tetragonal Ga2Te5 (121)/monoclinic Ga2O3 (100) interface | r2SCAN+rVV10 | work per unit area to separate the interface into two free surfaces: 0.419 J/m^2 | shortest distance across the interface: 2.03 Å | interface dipole (ID): 0.325 eV
InAlP2 (110) covered by Ag | r2SCAN | interfacial energy per unit area (γ_int): 0.806 J/m^2
orthorhombic LaScO3 (100) on cubic CuBr (110) | r2SCAN+rVV10 with HSE06 band edges | hole barrier from LaScO3 into CuBr: -0.872 eV | electron barrier from CuBr into LaScO3: 2.78 eV
bct In (101)/cubic LaPd3 (111) interface | r2SCAN+rVV10 | work per unit area to separate the interface into two free surfaces: 2.17 J/m^2 | shortest distance across the interface: 2.73 Å | ΔΦ (In relative to LaPd3): 0.185 eV
cubic SrSe (100) on orthorhombic In4Te3 (010) | r2SCAN+rVV10 with HSE06 band edges | hole barrier from SrSe into In4Te3: -1.24 eV | electron barrier from In4Te3 into SrSe: 1.23 eV
cubic KHgF3 (100)/cubic SnTe (100) interface, fit 2 | r2SCAN+rVV10 | work per unit area to separate the interface into two free surfaces: 1.20 J/m^2 | shortest distance across the interface: 2.05 Å | interface dipole (ID): 0.125 eV
monolayer MoS2 on W(110) | r2SCAN+rVV10 (remark: the sheet didn't stay whole) | work of separation without relaxation: 1.92 J/m^2 | interlayer spacing at the contact: 2.22 Å | WF of the contact: 4.90 eV | vacuum level shift on adding the 2D layer: 0.0468 eV
cubic SrTiO3 (110)/orthorhombic Sr2Ta2O7 (010) interface | r2SCAN+rVV10 | work per unit area to separate the interface into two free surfaces: 1.09 J/m^2 | shortest distance across the interface: 2.38 Å | interface dipole (ID): 0.261 eV
Mg3TeO6 [R-3], (11-20) surface | G₀W₀@r2SCAN, with the vacuum from r2SCAN | IP (G0W0): 7.87 eV | electron affinity χ at the G_0W_0 level: 1.52 eV
Au (001) in contact with LiF (001) | r2SCAN+rVV10 | metal–substrate distance: 2.93 Å
rhombohedral La4Ti3O12 (10-14)/tetragonal Cu2ZnGeSe4 (001) interface | r2SCAN+rVV10 | work per unit area to separate the interface into two free surfaces: 0.699 J/m^2 | shortest distance across the interface: 1.90 Å
BaCuSF [P4/nmm, No. 129] | an optimally tuned hybrid (PBE-based) | tuned percentage of short-range HF exchange: 24.9 % | spread Ω of the Wannier function used in the optimal tuning: 2.18 Å²
hexagonal MoN (11-20)/monoclinic Nb2O5 (100) interface | r2SCAN+rVV10 (remark: this method failed a lab check: work of separation) | work per unit area to separate the interface into two free surfaces: 2.47 J/m^2
hexagonal Mg (10-11)/trigonal BaSb2O6 (11-20) interface, fit 3 | r2SCAN+rVV10 with HSE06 band edges (remark: this method failed a lab check: a barrier's change between two metals on one substrate) | n-type SBH: 0.312 eV | p-type SBH: 4.55 eV
Sc6SeO12 [R-3, No. 148] | G₀W₀@r2SCAN | theoretical fundamental band gap from G₀W₀: 5.05 eV
cubic Laves phase YRh2 (100)/oP10-CrB4 (101) interface | r2SCAN+rVV10 | work per unit area to separate the interface into two free surfaces: 3.78 J/m^2 | shortest distance across the interface: 2.07 Å | ΔΦ (YRh2 relative to CrB4): -1.04 eV